Computed values

r2SCAN predicts that RbKLi2Se2 (space group P4mm) (-1.5% biaxial strain in the (110) plane) has a lowest optical phonon at the zone centre (negative if imaginary) of 77.21 cm⁻¹, a mean electronic relative permittivity of 3.752 and a long-wavelength refractive index (mean over directions) of 1.937. HSE06 gives trigonal Y3As2Bi (space group P-3m1) (+1.6% isotropic strain within the (0001) plane) a lowest optical phonon at the zone centre (negative if imaginary) of 81.98 cm⁻¹. HISS predicts that rhombohedral LaFe2Si (space group R-3m) (remark: doubtful) has a lowest optical phonon at the zone centre (negative if imaginary) of 68.43 cm⁻¹. r²SCAN+D3(BJ)-ATM predicts that rhombohedral InGa2AlO6 (space group R-3) (+1.5% equibiaxial strain in (0001), other strain components zero) has a lowest optical phonon at the zone centre (negative if imaginary) of 115.8 cm⁻¹, a mean electronic relative permittivity of 3.793, a long-wavelength refractive index (mean over directions) of 1.948 and a birefringence (extraordinary less ordinary index) of -0.170.